Compound  Case  Functional  Remark  Result
SiH₃SiH₂SiH₂ dissociation into SiH₃SiH₂ and SiH₂ on the Si-terminated (011) surface of IrSi (lattice axes b < a < c)  -  rev-vdW-DF2  a lower path, on which other bonds change too, may exist  TS bond distance of the cleaving Si–Si bond 3.30 angstrom; abs(ν_imag) at the TS, rigid slab 140 cm⁻¹; net Bader charge of the adsorbate at the transition state 0.82 e; zero-point energy correction to the forward activation energy -0.02 eV
SiH₂SiH₂* dissociation to 2 SiH₂* on the Si termination of NbSi₂(101̄2)  -  rev-vdW-DF2  -  TS bond distance of the cleaving Si–Si bond 3.02 angstrom; abs(ν_imag) at the TS, rigid slab 30 cm⁻¹; net Bader charge of the adsorbate at the transition state -0.51 e; zero-point energy correction to the forward activation energy 0.00 eV
reaction Si2* → 2 Si* on Si-terminated NiSi2(111)  -  rev-vdW-DF2  -  TS bond distance of the cleaving Si–Si bond 2.91 angstrom; abs(ν_imag) at the TS, rigid slab 54 cm⁻¹; net Bader charge of the adsorbate at the transition state 0.40 e; zero-point energy correction to the forward activation energy -0.01 eV
Si₂* → 2 Si* on Mo(110)  -  rev-vdW-DF2  the saddle is mainly another motion than the bond's breaking  TS bond distance of the cleaving Si–Si bond 2.48 angstrom; abs(ν_imag) at the TS, rigid slab 96 cm⁻¹; net Bader charge of the adsorbate at the transition state -0.46 e; zero-point energy correction to the forward activation energy -0.02 eV
reaction Si₂* → 2 Si* on Al-terminated Al₃Ta(110)  -  rev-vdW-DF2  -  TS bond distance of the cleaving Si–Si bond 3.63 angstrom; abs(ν_imag) at the TS, rigid slab 37 cm⁻¹; net Bader charge of the adsorbate at the transition state -2.57 e; zero-point energy correction to the forward activation energy -0.02 eV
reaction Si2H6* → 2 SiH3* on Si-terminated C54-TiSi2(111) precovered with 8.8 Si per nm²  1.36 nm² surface supercell  rev-vdW-DF2  -  TS bond distance of the cleaving Si–Si bond 2.58 angstrom; abs(ν_imag) at the TS, rigid slab 195 cm⁻¹; net Bader charge of the adsorbate at the transition state 0.16 e; zero-point energy correction to the forward activation energy -0.04 eV
SiCl₂SiCl₃(ads) → SiCl₃(ads) + SiCl₂(ads) on TiSi(210) (Si termination, cell axes b < c < a)  -  rev-vdW-DF2  an earlier saddle may be higher  TS bond distance of the cleaving Si–Si bond 3.47 angstrom; abs(ν_imag) at the TS, rigid slab 16 cm⁻¹; net Bader charge of the adsorbate at the transition state -1.32 e; zero-point energy correction to the forward activation energy -0.03 eV
the reaction SiH3SiH2* → SiH3* + SiH2* on Si-terminated hexagonal MoSi2(10-11)  -  rev-vdW-DF2  further bonds break past the saddle  TS bond distance of the cleaving Si–Si bond 2.52 angstrom; abs(ν_imag) at the TS, rigid slab 105 cm⁻¹; net Bader charge of the adsorbate at the transition state -0.22 e; zero-point energy correction to the forward activation energy -0.02 eV
bond scission in SiH₃SiH₂SiH₂* to give SiH₃SiH₂* and SiH₂* on ZrSi₂(021) with Si termination (axis convention c < a < b)  -  rev-vdW-DF2  -  TS bond distance of the cleaving Si–Si bond 2.71 angstrom; abs(ν_imag) at the TS, rigid slab 51 cm⁻¹; net Bader charge of the adsorbate at the transition state -0.55 e; zero-point energy correction to the forward activation energy -0.06 eV
reaction Si2H6* → 2 SiH3* on Si-terminated CoSi2(111) precovered with 1.8 PF3 per nm²  1.12 nm² surface supercell  rev-vdW-DF2  -  TS bond distance of the cleaving Si–Si bond 2.60 angstrom; abs(ν_imag) at the TS, rigid slab 164 cm⁻¹; net Bader charge of the adsorbate at the transition state 0.12 e; zero-point energy correction to the forward activation energy 0.00 eV
the reaction SiH3SiH* → SiH3* + SiH* on Si-terminated Mo3Si(110)  -  rev-vdW-DF2  -  TS bond distance of the cleaving Si–Si bond 3.71 angstrom; abs(ν_imag) at the TS, rigid slab 108 cm⁻¹; net Bader charge of the adsorbate at the transition state -0.30 e; zero-point energy correction to the forward activation energy -0.02 eV
*SiH₃SiH₂SiH₂ → *SiH₂SiH₂ + *SiH₃ on the Si-terminated (112) facet of tetragonal-phase WSi₂  -  rev-vdW-DF2  -  TS bond distance of the cleaving Si–Si bond 2.60 angstrom; abs(ν_imag) at the TS, rigid slab 157 cm⁻¹; net Bader charge of the adsorbate at the transition state 0.02 e; zero-point energy correction to the forward activation energy -0.05 eV
Si₂* → 2 Si* on Rh(211)  -  rev-vdW-DF2  the barrier may be too low, as DFT didn't follow the whole path  TS bond distance of the cleaving Si–Si bond 3.78 angstrom; abs(ν_imag) at the TS, rigid slab 97 cm⁻¹; net Bader charge of the adsorbate at the transition state 1.31 e; zero-point energy correction to the forward activation energy -0.01 eV
breakdown of SiH₃SiH₂ already adsorbed on Co/Si-terminated CoSi(100) into SiH₃* and SiH₂*  -  rev-vdW-DF2  the saddle has no imaginary mode on a rigid slab  TS bond distance of the cleaving Si–Si bond 3.16 angstrom; net Bader charge of the adsorbate at the transition state 0.13 e; zero-point energy correction to the forward activation energy -0.02 eV
the reaction SiH3SiH2* → SiH3* + SiH2* on Cu(111)  -  rev-vdW-DF2  -  TS bond distance of the cleaving Si–Si bond 3.52 angstrom; abs(ν_imag) at the TS, rigid slab 85 cm⁻¹; net Bader charge of the adsorbate at the transition state 0.06 e; zero-point energy correction to the forward activation energy -0.02 eV
the reaction SiH2SiH2* → 2 SiH2* on Ru/Si-terminated CsCl-type RuSi(110)  -  rev-vdW-DF2  -  TS bond distance of the cleaving Si–Si bond 3.80 angstrom; abs(ν_imag) at the TS, rigid slab 89 cm⁻¹; net Bader charge of the adsorbate at the transition state 0.51 e; zero-point energy correction to the forward activation energy -0.08 eV
Si₂Cl₆* dissociation to 2 SiCl₃* on the Si termination of TaSi₂(101̄2)  -  rev-vdW-DF2  a lower path, on which other bonds change too, may exist; DFT didn't follow the whole path  TS bond distance of the cleaving Si–Si bond 2.71 angstrom; abs(ν_imag) at the TS, rigid slab 68 cm⁻¹; net Bader charge of the adsorbate at the transition state -0.84 e; zero-point energy correction to the forward activation energy -0.05 eV
dissociation of adsorbed Si₂ into 2 adsorbed Si atoms on Al/Rh-terminated RhAl(110)  -  rev-vdW-DF2  -  TS bond distance of the cleaving Si–Si bond 3.39 angstrom; abs(ν_imag) at the TS, rigid slab 76 cm⁻¹; net Bader charge of the adsorbate at the transition state 0.59 e; zero-point energy correction to the forward activation energy -0.01 eV
cyclo[SiSiSi](ad) → SiSiSi(ad) isomerization at the Ru(0001) surface  -  rev-vdW-DF2  -  TS bond distance of the cleaving Si–Si bond 3.68 angstrom; abs(ν_imag) at the TS, rigid slab 67 cm⁻¹; net Bader charge of the adsorbate at the transition state 1.05 e; zero-point energy correction to the forward activation energy -0.01 eV
breakdown of SiH₃SiH₂ already adsorbed on Ni/Si-terminated NiSi(111) into SiH₃* and SiH₂*  -  rev-vdW-DF2  the saddle has no imaginary mode on a rigid slab; an earlier saddle may be higher  TS bond distance of the cleaving Si–Si bond 3.02 angstrom; net Bader charge of the adsorbate at the transition state 0.08 e; zero-point energy correction to the forward activation energy -0.03 eV